Calculated properties

tetragonal AgAl4La2Pt3 in P-4m2, No. 115 / r2SCAN / mean atoms-in-molecules (AIM) charge on La: 1.60 e / mean atoms-in-molecules (AIM) charge on Pt: -2.91 e / mean atoms-in-molecules (AIM) charge on Ag: -1.10 e / mean atoms-in-molecules (AIM) charge on Al: 1.66 e
monoclinic aluminium sulfide in Cc, No. 9 / r2SCAN+SOC / valence-band spin-splitting energy: 1 meV / conduction-electron spin splitting: 1 meV
monoclinic C8H16N2O2S2 in P21/c, No. 14 / r2SCAN+rVV10 / mh* along a: 4.6 m_0 / b-axis hole effective mass: 7.6 m_0
monoclinic Cr3Se5Tl in C2/m, No. 12 / r2SCAN shifted to the HSE06 gap / computed blueshift of the absorption onset from the bandgap: 0.59 eV / photon energy at which the direct absorption coefficient reaches 10 μm⁻¹: 1.94 eV / direct optical absorption coefficient α at λ = 589 nm: 21 per μm / maximum theoretical PV efficiency for a 0.5-micrometer-thick absorber (direct absorption only): 18.3 %
tetragonal AmCeO8V2 in I-4m2, No. 119 / HSE06 / magnitude of the largest Am magnetic moment within atomic spheres: 5.49 μB / magnitude of the largest Ce magnetic moment within atomic spheres: 0.94 μB
tetragonal BaGe2IrPt in I-4m2, No. 119 / r2SCAN / N(EF) including spin-orbit coupling: 0.40 per eV per atom
Cr3FeB2 in Fmm2 / r2SCAN / G: 190 GPa / Young's modulus: 455 GPa / Poisson's ratio: 0.20 / crystallographic density Dx: 7.04 g/cm^3 / bulk modulus B: 248 GPa / elastic anisotropy (universal index): 0.13
orthorhombic Ag3In in Pmmn, No. 59 / r2SCAN / Vzz(In): -0.44 ×10²¹ V/m² / In quadrupolar asymmetry parameter ηQ: 0.77 / absolute value of the nuclear quadrupole coupling constant of indium: 8.22 MHz / maximum indium nuclear quadrupole resonance (NQR) frequency: 1.30 MHz